DFT results

According to DFT (r2SCAN), an O atom (bonded to 4 In; 3.81 Å from the defect) at interstitial H (charge +1; as a hydroxyl; nearest metals Zn at 2.3 Å, In at 2.3 Å, Zn at 2.4 Å, Ga at 2.7 Å and Zn at 3.0 Å) in amorphous In-Ga-Zn-O (In:Ga:Zn = 2:1:3) (remark: not checked against measurements; a learned potential made the glass; without the cell's charged background, about 0.2 eV higher per unit of positive charge; with the core hole its sign may differ) has an initial-state O 1s binding energy relative to the average for oxygen in the defect-free film of 0.28 eV and an initial-state O 1s core-level shift (CLS) from the same atom's binding energy in the pristine structure of 0.11 eV.
At the rev-vdW-DF2 level, the band of the O-H stretch of hydrogen-bonded OH bonded to Si (one mode per cell) at the reacting site after the step Hf-O-H* + HfCl4 → Hf-O-HfCl3* + HCl (earlier: HfCl4 binds at O-H and loses Cl as HCl, then H2O replaces the grafted group's Cl with OH, releasing HCl (three times)) on low-cristobalite SiO₂(101) (single-silanol coverage: 4.9 nm⁻²) (cell area 1.6 nm²) (remark: not checked against measurements; the product may have lower forms) shows an infrared intensity I⊥ (per cell, field perpendicular to the surface plane) of 140 km/mol.
At the ωB97M-V//ωB97X-D3(BJ) level, loss of NH₂ from gas-phase RuF₃(NH₂)⁺ to form RuF₃⁺ (remark: not checked against measurements; a ground state's spin is unsure) shows an energy of dissociation at 0 K of 3.35 eV.
At the PBEsol ΔSCF on r2SCAN+rVV10 geometries level, a C atom (in C2H4; bonded to 2 H and C, and to 2 Ru of the surface; one of 2 alike) of the adsorbed product of the step Et* → CH2=CH2* + H* (earlier: Et is adsorbed alone) on bare Ru(0001) (coverage 0.99 per nm²) (remark: not checked against measurements; the product may have lower forms) shows a C 1s core-level shift relative to C bonded to 3 H and one C in gas-phase C₂H₆ after adding the work function of the adsorbate-free surface of -1.17 eV.
At the r2SCAN+rVV10//rev-vdW-DF2 level, TiSi (210) [Pnma] (outer planes as cut: Ti2/Si2/Si2/Ti2 at depths of 0.0/0.1/1.8/1.9 Å, axes: 6.5 × 3.6 × 5.0 Å) (remark: not checked against measurements) shows a vacuum work function of 3.92 eV.
According to RPBE, the Σ13[001](510) symmetrical tilt grain boundary in FCC iridium (remark: not checked against measurements) has a W_sep of 3.78 J/m2.
At the B2GP-PLYP-D3(BJ)//ωB97X-D3(BJ) level, the gas-phase ion-pair formation e⁻ + ZnMe(hmds) → ZnMe⁺ + hmds⁻ + e⁻ (hmds: bis(trimethylsilyl)amido) (remark: not checked against measurements) shows a thermodynamic energy threshold E_thr at 0 K of 8.79 eV.
According to r2SCAN with semicore states, a Ga atom (bonded to 5 O at 1.88 to 1.99 Å) in amorphous In-Ga-Zn-O (In:Ga:Zn = 3:1:1) (quenched, defect-free, sample ID 2) (remark: such values missed their lab check; a learned potential made the glass) has a ⁷¹Ga quadrupolar coupling constant C_Q of 19.4 MHz.
At the r2SCAN+rVV10 level, a 4-atom Au cluster on bare α-Al2O3(0001) (lowest heaped or upright form) shows a shortest Au-Au internuclear distance in the cluster of 2.52 Å, a nearest-neighbor distance to a surface O atom of 2.18 Å, a cluster charge by Bader (QTAIM) partitioning of -0.27 e, a net spin magnetisation of the cluster by Hirshfeld partitioning of 0.0 Bohr magnetons and an adhesion energy of the cluster to the support, without cluster relaxation energy (positive = attractive) of 3.36 eV.
At the DFT (LDA) level, antipolar orthorhombic (Pbca) HfO2 with Sr on 3.12% of the cation sites and compensating vacancies on 1.56% of the O sites (clamped to the polar phase's (111) plane at -1% biaxial strain, in its own lowest orientation, one quasi-random Hf31SrO63 cell) (remark: not checked against measurements) shows a ΔE relative to the polar Pca2_1 film of -21.0 meV per formula unit.
At the r2SCAN+rVV10 on rescaled rev-vdW-DF2 geometries level, Mo substituting for one Co atom at a depth of 0.2 Å in Al/Co-terminated CoAl(110) (remark: the same calculation in rev-vdW-DF2 missed its lab check on pure metals; the slab may have a lower magnetic state) shows an energy to replace one cobalt atom with molybdenum, using solid molybdenum and ferromagnetic solid cobalt as reservoirs of 1.46 eV and a solute segregation energy (zero at the corresponding site 4.1 Å deep, negative where this site is more stable) of -1.08 eV.
According to hybrid DFT (HSE06), an O vacancy near the interface of SiO2 on Si(001) (model 2) (1.4 Å into the Si from interface 1, total charge 0, reaction: Si-Si + H2 → Si-H + H-Si) (remark: one path at one site in one model; may include a change elsewhere in the stack; not checked against measurements) has a backward barrier of 1.90 eV.